Q: What does HISS give for AlAg (Pmma)?
A: The calculated band gap is 0.00 eV.

Task: estimate the GGA-PBEsol result for TiNi2Al (Fm-3m, No. 225).
Answer: calculated band gap 0.00 eV
In the lab, TiNi2Al (Fm-3m) shows a band gap of 0 eV (Heusler, a metal, no gap).

Q: What does SOGGA give for Ca4MgTe5 (R-3m)?
A: The hole conductivity effective mass (directional harmonic mean) is 0.346 m0.

Task: estimate the HSE result for Pd2Si5GeP4 (P1) (-3% uniaxial strain along [010]).
Answer: longest Si–X distance (X = first-shell neighbor) 2.457 angstrom and average lateral strain 0.851 %

Q: What does GGA-PBEsol give for V7Ni (I4/mmm, No. 139)?
A: The elastic tensor component C33 is 312.0 GPa, the elastic tensor component C44 is 56.35 GPa, the isotropic Poisson ratio (VRH) is 0.351, the speed of sound (longitudinal, polycrystalline) is 6.565 km s⁻¹, the aggregate shear-wave velocity V_S is 3.148 km s⁻¹ and the Θ_D (elastic) is 453.4 K.

Task: estimate the rVV10 result for C12H10Cl2CdN2O4 (P-1, No. 2).
Answer: electron effective mass m* 5.73 m0

Q: What does HSE give for Pb8S5Se3 (C2/m) (C2/m order with 46% unlike pairs)?
A: The calculated band gap is 0.86 eV.

Q: What does r²SCAN give for TaW2Ti4Cr2 (C2/m)?
A: The average distance from the Cr site to its 14 nearest neighbors is 2.869 angstrom.